Computed values

1. Na2HOCl (P4mm): rVV10 (remark: without LO-TO splitting) highest zone-center phonon frequency 3618 cm⁻¹
2. TiZrSnSe6 (R3, #146): PET-OMat-S (machine-learned potential) (remark: doubtful: it includes the strain energy of another functional's geometry) formation energy -0.86 eV per atom
3. AlB2-type YB2: DFT-PBEsol bulk modulus 173 GPa
4. CaAgSiGe2 (I4mm, #107): DFT-PBEsol resistivity times mean free path, ρλ (along c) 66.60 10⁻¹⁶ Ω m²
5. Mg2LaZnP3 (P63/mmc, #194): DFT-HSE06 bulk modulus 68 GPa
6. Si5C (I-4m2, #119), under biaxial strain of +2.25% in the (001) plane: PET-OMAD-S (machine-learned potential) energy relative to the unstrained cell 8.785 meV/atom, mean in-plane stress, positive in tension 3.778 GPa
7. FeZn3Te4 (P-42m): DFT-PBEsol volume 27.5 Å³ per atom
8. ordered Ga0.5Al0.5Se0.5S0.5 (P3m1, #156), under biaxial strain of -1% in the (0001) plane: rev-vdW-DF2 energy relative to the unstrained cell 1.892 meV/atom, mean in-plane stress, positive in tension -1.213 GPa